[SevenNet-0 (machine-learned potential)] Ag2In4Sn (space group I4mm): average volume per atom = 24.5 A^3/atom
[DFT-r2SCAN] A-Gd2O3, ε_[1-100] = -4.5%, uniaxial: largest atomic spin magnetic moment = 6.830 Bohr magnetons, E_strain = 10.37 meV per atom, uniaxial tensile stress (negative in compression) = -5.416 GPa
[WC] B1 YP: near-Fermi-level density of states (DOS, window half-width ≈ 0.2 eV) = 0.111 states/eV per atom, direction-averaged Drude plasma frequency = 2.336 eV, product of resistivity and electron mean free path, averaged over directions = 61.45 10⁻¹⁶ Ω m²
[B3LYP] Cd2Zn3SeTe4 (space group R3m), at 0.5 GPa: theoretical direct band gap = 1.653 eV